Relaxed structures from a DFT study of the etch step *Hf + *OH + HF(g) + HF(g) → *Hf-F + HF(g) + H2O(g) (HF turning OH into H2O, with a second HF as the proton's relay) on amorphous HfO2 with 6.7 OH per nm²

They can include metastable forms and reference structures, such as a clean host or a free molecule. Learned potentials proposed many of the starting structures, and made any amorphous part.

A slab (F2H16Hf28O63), relaxed in r2SCAN+rVV10 with the first 49 atoms held:
109
Lattice="11.0452 0 0 -0.3012 10.8186 0 0 0 27.5" pbc="T T F"
H 3.936 6.808 6
O 4.147 7.473 6.655
H 0.503 1.544 7.021
H 2.618 3.776 7.005
O 1.034 0.885 7.479
O 1.971 3.436 7.627
H 6.892 8.544 7.691
O 1.544 9.102 7.869
O 9.528 8.735 8.066
Hf 3.057 7.979 8.209
H 4.377 10.627 8.22
O 2.018 6.307 8.3
O 4.565 9.685 8.312
O 6.901 8.257 8.61
Hf -0.088 9.996 8.559
O 10.165 4.413 8.75
Hf 2.333 1.742 8.914
O 4.261 1.958 8.916
Hf 1.026 4.792 8.981
H 6.879 6.044 8.958
O 9.872 0.572 9.287
O 6.962 5.309 9.578
O 7.571 2.533 9.751
Hf 8.725 8.243 9.782
O 1.72 0.124 9.932
Hf 5.617 9.168 10.042
O 1.548 3.061 10.13
Hf 8.717 4.309 10.109
O 3.958 7.954 10.117
Hf 5.618 2.347 10.356
O 9.403 6.454 10.389
O 10.53 9.066 10.431
O 5.564 0.263 10.567
Hf 8.797 1.012 10.78
O 7.66 9.826 10.836
O 0.983 5.385 10.872
O 5.046 4.194 10.951
O 6.887 7.56 10.973
O 9.74 2.813 11.215
Hf 6.206 5.764 11.69
O 1.466 8.172 11.661
Hf 0.733 10.249 11.7
Hf -0.152 6.857 11.828
Hf 0.517 3.438 11.92
O 7.726 4.499 11.956
O 4.279 2.079 12.061
O 6.846 1.814 12.203
Hf 3.387 7.977 12.179
O 5.192 9.052 12.168
O 9.953 0.16 12.265
O 0.977 1.474 12.336
O 4.175 6.11 12.331
O 2.799 10.168 12.545
Hf 5.155 0.299 12.634
O 10.299 5.037 12.599
Hf 7.388 8.702 12.741
Hf 4.032 4.005 12.764
O 9.414 8.087 12.781
O 2.097 3.847 13.149
O 6.735 6.889 13.475
O 6.687 10.46 13.49
Hf 7.478 3.122 13.621
O 5.768 4.247 13.633
O 0.456 9.904 13.732
O 0.393 6.865 13.921
Hf 10.788 1.059 13.989
O -0.07 3.155 14.22
O 3.027 8.098 14.245
O 8.862 1.728 14.259
O 4.419 0.169 14.52
Hf 10.221 5.158 14.585
Hf 10.165 8.592 14.747
O 8.278 4.702 14.8
O 7.968 8.774 14.807
Hf 2.253 10.081 14.771
H 5.814 4.871 14.944
O 3.193 5.152 14.998
Hf 7.922 0.127 15.14
O 1.574 1.231 15.067
O 6.561 1.866 15.105
Hf 1.853 3.319 15.133
O 3.898 2.849 15.35
Hf 7.412 6.72 15.386
Hf 1.944 6.802 15.386
O 9.639 10.521 15.392
O 9.452 6.841 15.621
O 0.756 5.041 15.822
O 5.885 5.307 15.878
O 0.999 8.599 15.857
Hf 4.945 1.273 16.116
O 3.125 10.646 16.689
O 6.249 10.671 16.686
Hf 4.193 4.609 16.751
O 6.622 7.775 16.87
H 6.182 9.73 16.956
O 3.048 6.431 17.137
O 2.293 3.57 17.294
H 2.594 10.775 17.485
O 5.01 2.75 17.643
H 1.63 4.187 17.634
H 5.997 7.558 17.576
H 3.34 7.033 17.845
H 2.445 2.356 18.2
H 4.804 2.596 18.57
O 4.85 5.25 18.63
F 2.625 1.574 18.753
H 4.799 6.531 18.921
F 4.677 7.57 18.932
H 5.586 4.799 19.049

A slab (F2H16Hf28O63), relaxed in r2SCAN+rVV10 with the first 49 atoms held:
109
Lattice="11.0452 0 0 -0.3012 10.8186 0 0 0 27.5" pbc="T T F"
H 3.936 6.808 6
O 4.147 7.473 6.655
H 0.503 1.544 7.021
H 2.618 3.776 7.005
O 1.034 0.885 7.479
O 1.971 3.436 7.627
H 6.892 8.544 7.691
O 1.544 9.102 7.869
O 9.528 8.735 8.066
Hf 3.057 7.979 8.209
H 4.377 10.627 8.22
O 2.018 6.307 8.3
O 4.565 9.685 8.312
O 6.901 8.257 8.61
Hf -0.088 9.996 8.559
O 10.165 4.413 8.75
Hf 2.333 1.742 8.914
O 4.261 1.958 8.916
Hf 1.026 4.792 8.981
H 6.879 6.044 8.958
O 9.872 0.572 9.287
O 6.962 5.309 9.578
O 7.571 2.533 9.751
Hf 8.725 8.243 9.782
O 1.72 0.124 9.932
Hf 5.617 9.168 10.042
O 1.548 3.061 10.13
Hf 8.717 4.309 10.109
O 3.958 7.954 10.117
Hf 5.618 2.347 10.356
O 9.403 6.454 10.389
O 10.53 9.066 10.431
O 5.564 0.263 10.567
Hf 8.797 1.012 10.78
O 7.66 9.826 10.836
O 0.983 5.385 10.872
O 5.046 4.194 10.951
O 6.887 7.56 10.973
O 9.74 2.813 11.215
Hf 6.206 5.764 11.69
O 1.466 8.172 11.661
Hf 0.733 10.249 11.7
Hf -0.152 6.857 11.828
Hf 0.517 3.438 11.92
O 7.726 4.499 11.956
O 4.279 2.079 12.061
O 6.846 1.814 12.203
Hf 3.387 7.977 12.179
O 5.192 9.052 12.168
O 9.957 0.159 12.261
O 0.981 1.476 12.338
O 4.175 6.113 12.329
O 2.797 10.175 12.546
Hf 5.149 0.3 12.635
O 10.298 5.04 12.594
Hf 7.383 8.701 12.744
Hf 4.032 3.999 12.784
O 9.409 8.091 12.792
O 2.088 3.88 13.155
O 6.738 6.889 13.469
O 6.684 10.46 13.494
Hf 7.488 3.127 13.606
O 5.789 4.265 13.61
O 0.454 9.903 13.732
O 0.396 6.873 13.918
Hf 10.783 1.057 13.985
O -0.077 3.15 14.216
O 3.019 8.114 14.245
O 8.858 1.722 14.255
O 4.418 0.174 14.526
Hf 10.229 5.154 14.578
O 8.288 4.701 14.799
Hf 10.158 8.598 14.752
O 7.949 8.767 14.83
Hf 2.254 10.086 14.763
H 5.837 4.862 14.918
O 3.222 5.221 14.985
Hf 7.911 0.131 15.144
O 1.567 1.226 15.067
O 6.567 1.883 15.1
Hf 1.849 3.305 15.141
O 3.915 2.885 15.222
Hf 7.429 6.7 15.372
Hf 1.925 6.806 15.374
O 9.629 10.52 15.392
O 9.466 6.84 15.617
O 0.761 5.042 15.802
O 5.906 5.295 15.854
O 1 8.612 15.866
Hf 4.936 1.339 16.093
Hf 4.181 4.637 16.709
O 3.118 10.692 16.703
O 6.222 10.697 16.683
O 6.632 7.676 16.927
H 6.126 9.772 16.98
O 2.369 3.554 17.209
O 2.987 6.408 17.168
H 6.063 7.202 17.547
H 2.55 10.719 17.478
O 4.998 2.799 17.598
H 1.715 4.089 17.672
H 2.977 6.815 18.038
H 4.726 2.712 18.536
O 5 5.454 18.518
H 5.785 4.995 18.836
H 4.135 5.326 19.394
F 4.028 2.787 20.086
F 3.293 5.078 20.068
H 3.642 3.683 20.172

A slab (F2H16Hf28O63), relaxed in r2SCAN+rVV10 with the first 49 atoms held:
109
Lattice="11.0452 0 0 -0.3012 10.8186 0 0 0 27.5" pbc="T T F"
H 3.936 6.808 6
O 4.147 7.473 6.655
H 0.503 1.544 7.021
H 2.618 3.776 7.005
O 1.034 0.885 7.479
O 1.971 3.436 7.627
H 6.892 8.544 7.691
O 1.544 9.102 7.869
O 9.528 8.735 8.066
Hf 3.057 7.979 8.209
H 4.377 10.627 8.22
O 2.018 6.307 8.3
O 4.565 9.685 8.312
O 6.901 8.257 8.61
Hf -0.088 9.996 8.559
O 10.165 4.413 8.75
Hf 2.333 1.742 8.914
O 4.261 1.958 8.916
Hf 1.026 4.792 8.981
H 6.879 6.044 8.958
O 9.872 0.572 9.287
O 6.962 5.309 9.578
O 7.571 2.533 9.751
Hf 8.725 8.243 9.782
O 1.72 0.124 9.932
Hf 5.617 9.168 10.042
O 1.548 3.061 10.13
Hf 8.717 4.309 10.109
O 3.958 7.954 10.117
Hf 5.618 2.347 10.356
O 9.403 6.454 10.389
O 10.53 9.066 10.431
O 5.564 0.263 10.567
Hf 8.797 1.012 10.78
O 7.66 9.826 10.836
O 0.983 5.385 10.872
O 5.046 4.194 10.951
O 6.887 7.56 10.973
O 9.74 2.813 11.215
Hf 6.206 5.764 11.69
O 1.466 8.172 11.661
Hf 0.733 10.249 11.7
Hf -0.152 6.857 11.828
Hf 0.517 3.438 11.92
O 7.726 4.499 11.956
O 4.279 2.079 12.061
O 6.846 1.814 12.203
Hf 3.387 7.977 12.179
O 5.192 9.052 12.168
O 9.951 0.158 12.266
O 0.976 1.473 12.336
O 4.176 6.111 12.33
O 2.797 10.169 12.547
Hf 5.154 0.302 12.635
O 10.299 5.037 12.597
Hf 7.388 8.704 12.739
Hf 4.032 4.005 12.779
O 9.412 8.087 12.784
O 2.092 3.852 13.153
O 6.737 6.891 13.473
O 6.684 10.459 13.493
Hf 7.479 3.126 13.615
O 5.777 4.258 13.632
O 0.454 9.899 13.729
O 0.393 6.87 13.918
Hf 10.786 1.057 13.987
O -0.075 3.151 14.226
O 3.026 8.1 14.243
O 8.86 1.727 14.257
O 4.412 0.178 14.521
Hf 10.224 5.156 14.581
Hf 10.164 8.594 14.747
O 8.279 4.705 14.801
O 7.966 8.774 14.81
Hf 2.255 10.079 14.759
H 5.828 4.876 14.957
O 3.215 5.174 14.979
Hf 7.921 0.13 15.14
O 1.574 1.22 15.064
O 6.564 1.87 15.098
Hf 1.85 3.303 15.147
O 3.909 2.862 15.293
Hf 7.419 6.719 15.376
Hf 1.939 6.797 15.379
O 9.638 10.521 15.393
O 9.455 6.841 15.62
O 0.759 5.049 15.806
O 5.892 5.317 15.888
O 1.007 8.601 15.861
Hf 4.947 1.298 16.108
Hf 4.165 4.601 16.726
O 3.139 10.636 16.694
O 6.247 10.69 16.688
O 6.638 7.766 16.885
H 6.177 9.756 16.973
O 2.335 3.584 17.233
O 3.021 6.406 17.155
H 5.958 7.547 17.53
H 2.624 10.564 17.503
O 5.004 2.758 17.605
H 1.665 4.156 17.625
H 3.293 7.019 17.859
H 4.979 2.726 18.577
H 5.978 5.176 18.595
O 5.023 5.302 18.611
H 4.783 6.635 18.944
F 4.55 7.619 18.981
H 4.717 4.259 19.716
F 4.644 3.424 20.205

A slab (FH13Hf28O62), relaxed in r2SCAN+rVV10 with the first 49 atoms held:
104
Lattice="11.0452 0 0 -0.3012 10.8186 0 0 0 27.5" pbc="T T F"
H 3.936 6.808 6
O 4.147 7.473 6.655
H 0.503 1.544 7.021
H 2.618 3.776 7.005
O 1.034 0.885 7.479
O 1.971 3.436 7.627
H 6.892 8.544 7.691
O 1.544 9.102 7.869
O 9.528 8.735 8.066
Hf 3.057 7.979 8.209
H 4.377 10.627 8.22
O 2.018 6.307 8.3
O 4.565 9.685 8.312
O 6.901 8.257 8.61
Hf -0.088 9.996 8.559
O 10.165 4.413 8.75
Hf 2.333 1.742 8.914
O 4.261 1.958 8.916
Hf 1.026 4.792 8.981
H 6.879 6.044 8.958
O 9.872 0.572 9.287
O 6.962 5.309 9.578
O 7.571 2.533 9.751
Hf 8.725 8.243 9.782
O 1.72 0.124 9.932
Hf 5.617 9.168 10.042
O 1.548 3.061 10.13
Hf 8.717 4.309 10.109
O 3.958 7.954 10.117
Hf 5.618 2.347 10.356
O 9.403 6.454 10.389
O 10.53 9.066 10.431
O 5.564 0.263 10.567
Hf 8.797 1.012 10.78
O 7.66 9.826 10.836
O 0.983 5.385 10.872
O 5.046 4.194 10.951
O 6.887 7.56 10.973
O 9.74 2.813 11.215
Hf 6.206 5.764 11.69
O 1.466 8.172 11.661
Hf 0.733 10.249 11.7
Hf -0.152 6.857 11.828
Hf 0.517 3.438 11.92
O 7.726 4.499 11.956
O 4.279 2.079 12.061
O 6.846 1.814 12.203
Hf 3.387 7.977 12.179
O 5.192 9.052 12.168
O 9.953 0.187 12.264
O 0.986 1.499 12.361
O 4.186 6.151 12.369
O 10.287 5.042 12.617
O 2.776 10.181 12.576
Hf 5.149 0.321 12.654
Hf 7.394 8.708 12.738
Hf 4.036 3.953 12.826
O 9.406 8.125 12.818
O 2.046 4.107 13.188
O 6.859 6.846 13.384
O 6.698 10.459 13.509
Hf 7.408 3.18 13.586
O 5.787 4.386 13.643
O 0.417 9.901 13.733
O 0.395 6.858 13.931
Hf 10.742 1.064 14.001
O 8.816 1.782 14.318
O -0.042 3.144 14.257
O 3.048 8.077 14.269
O 3.783 2.721 14.541
O 4.446 0.115 14.555
Hf 10.286 5.13 14.603
O 8.296 4.721 14.823
Hf 10.126 8.617 14.771
Hf 2.239 10.109 14.759
O 7.862 8.688 14.925
O 6.452 1.933 14.995
O 1.53 1.177 15.064
Hf 1.927 3.292 15.139
H 4.835 7.568 15.12
Hf 7.788 0.242 15.173
Hf 7.467 6.634 15.265
O 3.33 5.198 15.362
Hf 1.902 6.828 15.407
O 9.521 10.524 15.369
O 9.491 6.832 15.631
O 5.437 7.136 15.75
O 0.842 5.017 15.848
O 0.957 8.612 15.86
Hf 4.637 1.606 15.963
H 6.27 3.481 16.379
O 3.065 10.757 16.692
O 6.372 0.218 16.753
O 5.394 3.498 16.787
Hf 4.614 5.492 16.815
O 2.879 2.639 16.973
O 6.776 5.781 17.102
O 3.046 6.992 17.152
H 5.797 10.226 17.197
H 2.681 0.236 17.302
H 7.284 5.113 17.57
H 3.059 3.216 17.727
H 2.934 7.608 17.878
F 4.028 4.981 18.598

A slab (FH13Hf28O62), relaxed in r2SCAN+rVV10 with the first 49 atoms held:
104
Lattice="11.0452 0 0 -0.3012 10.8186 0 0 0 27.5" pbc="T T F"
H 3.936 6.808 6
O 4.147 7.473 6.655
H 0.503 1.544 7.021
H 2.618 3.776 7.005
O 1.034 0.885 7.479
O 1.971 3.436 7.627
H 6.892 8.544 7.691
O 1.544 9.102 7.869
O 9.528 8.735 8.066
Hf 3.057 7.979 8.209
H 4.377 10.627 8.22
O 2.018 6.307 8.3
O 4.565 9.685 8.312
O 6.901 8.257 8.61
Hf -0.088 9.996 8.559
O 10.165 4.413 8.75
Hf 2.333 1.742 8.914
O 4.261 1.958 8.916
Hf 1.026 4.792 8.981
H 6.879 6.044 8.958
O 9.872 0.572 9.287
O 6.962 5.309 9.578
O 7.571 2.533 9.751
Hf 8.725 8.243 9.782
O 1.72 0.124 9.932
Hf 5.617 9.168 10.042
O 1.548 3.061 10.13
Hf 8.717 4.309 10.109
O 3.958 7.954 10.117
Hf 5.618 2.347 10.356
O 9.403 6.454 10.389
O 10.53 9.066 10.431
O 5.564 0.263 10.567
Hf 8.797 1.012 10.78
O 7.66 9.826 10.836
O 0.983 5.385 10.872
O 5.046 4.194 10.951
O 6.887 7.56 10.973
O 9.74 2.813 11.215
Hf 6.206 5.764 11.69
O 1.466 8.172 11.661
Hf 0.733 10.249 11.7
Hf -0.152 6.857 11.828
Hf 0.517 3.438 11.92
O 7.726 4.499 11.956
O 4.279 2.079 12.061
O 6.846 1.814 12.203
Hf 3.387 7.977 12.179
O 5.192 9.052 12.168
O 9.936 0.181 12.273
O 0.974 1.492 12.349
O 4.177 6.145 12.364
O 10.293 5.04 12.607
O 2.772 10.18 12.576
Hf 5.155 0.322 12.654
Hf 7.394 8.715 12.737
Hf 4.037 3.956 12.822
O 9.401 8.113 12.819
O 2.054 4.103 13.188
O 6.831 6.859 13.388
O 6.696 10.462 13.513
Hf 7.389 3.18 13.607
O 5.782 4.403 13.645
O 0.408 9.889 13.727
O 0.404 6.855 13.927
Hf 10.732 1.059 13.995
O -0.043 3.138 14.246
O 8.805 1.782 14.333
O 3.052 8.075 14.274
O 4.444 0.105 14.553
O 3.811 2.756 14.588
Hf 10.298 5.129 14.59
O 8.319 4.72 14.771
Hf 10.125 8.617 14.77
Hf 2.235 10.103 14.75
O 7.867 8.698 14.918
O 1.537 1.163 15.021
O 6.424 1.928 14.998
Hf 1.914 3.278 15.143
Hf 7.787 0.24 15.18
Hf 7.479 6.621 15.242
H 4.916 7.746 15.324
O 3.339 5.194 15.428
Hf 1.908 6.824 15.406
O 9.523 10.525 15.375
O 9.489 6.827 15.618
O 0.845 5.011 15.842
O 5.509 7.229 15.894
O 0.955 8.604 15.859
Hf 4.642 1.593 15.964
O 3.066 10.745 16.69
O 6.376 0.217 16.771
O 6.792 5.526 16.912
Hf 4.638 5.557 16.854
O 2.682 2.539 16.978
H 7.169 4.645 16.997
O 5.172 3.428 17.089
O 3.042 6.999 17.167
H 5.812 10.223 17.216
H 2.676 0.256 17.277
H 2.925 3.15 17.679
H 2.979 7.669 17.851
H 5.37 3.35 18.029
F 4.383 5.335 18.77

A slab (FH13Hf28O62), relaxed in r2SCAN+rVV10 with the first 49 atoms held:
104
Lattice="11.0452 0 0 -0.3012 10.8186 0 0 0 27.5" pbc="T T F"
H 3.936 6.808 6
O 4.147 7.473 6.655
H 0.503 1.544 7.021
H 2.618 3.776 7.005
O 1.034 0.885 7.479
O 1.971 3.436 7.627
H 6.892 8.544 7.691
O 1.544 9.102 7.869
O 9.528 8.735 8.066
Hf 3.057 7.979 8.209
H 4.377 10.627 8.22
O 2.018 6.307 8.3
O 4.565 9.685 8.312
O 6.901 8.257 8.61
Hf -0.088 9.996 8.559
O 10.165 4.413 8.75
Hf 2.333 1.742 8.914
O 4.261 1.958 8.916
Hf 1.026 4.792 8.981
H 6.879 6.044 8.958
O 9.872 0.572 9.287
O 6.962 5.309 9.578
O 7.571 2.533 9.751
Hf 8.725 8.243 9.782
O 1.72 0.124 9.932
Hf 5.617 9.168 10.042
O 1.548 3.061 10.13
Hf 8.717 4.309 10.109
O 3.958 7.954 10.117
Hf 5.618 2.347 10.356
O 9.403 6.454 10.389
O 10.53 9.066 10.431
O 5.564 0.263 10.567
Hf 8.797 1.012 10.78
O 7.66 9.826 10.836
O 0.983 5.385 10.872
O 5.046 4.194 10.951
O 6.887 7.56 10.973
O 9.74 2.813 11.215
Hf 6.206 5.764 11.69
O 1.466 8.172 11.661
Hf 0.733 10.249 11.7
Hf -0.152 6.857 11.828
Hf 0.517 3.438 11.92
O 7.726 4.499 11.956
O 4.279 2.079 12.061
O 6.846 1.814 12.203
Hf 3.387 7.977 12.179
O 5.192 9.052 12.168
O 9.941 0.138 12.267
O 0.961 1.45 12.317
O 4.167 6.113 12.32
O 10.303 5.029 12.601
O 2.83 10.164 12.579
Hf 5.142 0.318 12.687
Hf 4.008 4.042 12.688
Hf 7.387 8.69 12.742
O 9.431 8.069 12.805
O 2.119 3.709 13.142
O 6.746 6.872 13.45
O 6.665 10.432 13.513
Hf 7.424 3.068 13.692
O 5.687 4.163 13.66
O 0.468 9.879 13.729
O 0.454 6.785 13.908
Hf 10.773 1.035 13.981
O -0.079 3.129 14.191
O 3.064 8.071 14.245
O 8.852 1.717 14.271
O 4.338 0.447 14.565
Hf 10.241 5.105 14.591
Hf 2.292 10.139 14.744
O 8.283 4.696 14.792
H 5.739 5 14.809
Hf 10.196 8.584 14.762
O 7.956 8.735 14.831
O 1.56 1.202 15.041
O 3.248 4.98 14.953
O 6.527 1.824 15.143
Hf 1.865 3.316 15.108
Hf 7.891 0.124 15.156
Hf 1.973 6.781 15.347
Hf 7.488 6.725 15.376
O 9.628 10.495 15.381
O 9.528 6.808 15.608
O 5.83 5.492 15.714
O 0.812 4.919 15.846
O 0.999 8.512 15.85
O 3.466 2.806 16.303
Hf 4.941 1.262 16.449
O 3.17 10.426 16.628
O 6.264 10.592 16.685
Hf 4.384 4.659 16.782
O 6.817 7.589 17.043
O 3.02 6.346 17.093
H 6.216 9.703 17.077
O 5.74 3.127 17.355
H 2.801 10.259 17.498
H 6.238 7.123 17.66
H 3.149 6.737 17.963
H 5.776 2.911 18.293
F 4.757 0.993 18.392
O 4.783 5.443 18.591
H 5.387 5.049 19.222

A slab (FH13Hf28O62), relaxed in r2SCAN+rVV10 with the first 49 atoms held:
104
Lattice="11.0452 0 0 -0.3012 10.8186 0 0 0 27.5" pbc="T T F"
H 3.936 6.808 6
O 4.147 7.473 6.655
H 0.503 1.544 7.021
H 2.618 3.776 7.005
O 1.034 0.885 7.479
O 1.971 3.436 7.627
H 6.892 8.544 7.691
O 1.544 9.102 7.869
O 9.528 8.735 8.066
Hf 3.057 7.979 8.209
H 4.377 10.627 8.22
O 2.018 6.307 8.3
O 4.565 9.685 8.312
O 6.901 8.257 8.61
Hf -0.088 9.996 8.559
O 10.165 4.413 8.75
Hf 2.333 1.742 8.914
O 4.261 1.958 8.916
Hf 1.026 4.792 8.981
H 6.879 6.044 8.958
O 9.872 0.572 9.287
O 6.962 5.309 9.578
O 7.571 2.533 9.751
Hf 8.725 8.243 9.782
O 1.72 0.124 9.932
Hf 5.617 9.168 10.042
O 1.548 3.061 10.13
Hf 8.717 4.309 10.109
O 3.958 7.954 10.117
Hf 5.618 2.347 10.356
O 9.403 6.454 10.389
O 10.53 9.066 10.431
O 5.564 0.263 10.567
Hf 8.797 1.012 10.78
O 7.66 9.826 10.836
O 0.983 5.385 10.872
O 5.046 4.194 10.951
O 6.887 7.56 10.973
O 9.74 2.813 11.215
Hf 6.206 5.764 11.69
O 1.466 8.172 11.661
Hf 0.733 10.249 11.7
Hf -0.152 6.857 11.828
Hf 0.517 3.438 11.92
O 7.726 4.499 11.956
O 4.279 2.079 12.061
O 6.846 1.814 12.203
Hf 3.387 7.977 12.179
O 5.192 9.052 12.168
O 9.965 0.183 12.258
O 4.193 6.141 12.349
O 0.991 1.494 12.363
Hf 5.14 0.305 12.633
O 10.297 5.047 12.596
O 2.778 10.193 12.556
Hf 7.385 8.7 12.747
O 9.397 8.122 12.815
Hf 4.07 3.98 12.867
O 2.08 4.005 13.156
O 6.818 6.837 13.404
O 6.709 10.469 13.472
Hf 7.45 3.148 13.574
O 5.828 4.357 13.671
O 0.43 9.915 13.738
O 0.372 6.886 13.925
Hf 10.775 1.071 14
O -0.048 3.165 14.232
O 8.849 1.739 14.291
O 3.046 8.137 14.262
O 4.466 0.055 14.542
Hf 10.276 5.151 14.578
O 3.88 2.791 14.825
O 8.333 4.673 14.751
Hf 10.113 8.587 14.769
Hf 2.231 10.104 14.767
O 7.838 8.703 14.911
O 6.535 1.894 15.033
O 3.318 5.309 15.027
Hf 7.868 0.147 15.143
O 1.549 1.24 15.107
Hf 1.92 3.348 15.125
Hf 7.377 6.484 15.258
Hf 1.924 6.824 15.365
O 9.573 10.499 15.379
H 4.871 7.554 15.466
O 9.404 6.811 15.612
O 0.808 5.06 15.811
O 0.972 8.632 15.851
Hf 4.852 1.456 15.962
O 5.441 6.974 15.992
O 6.585 5.076 16.647
O 6.473 0.039 16.719
Hf 4.443 5.086 16.74
O 3.093 10.801 16.711
H 6.996 4.215 16.769
O 2.669 3.692 17.1
H 5.92 10.016 17.115
O 2.934 6.641 17.157
H 2.752 0.135 17.41
O 5.142 3.002 17.358
H 2.008 4.188 17.595
H 2.951 7.04 18.028
H 4.943 3.015 18.299
F 4.511 5.338 18.674
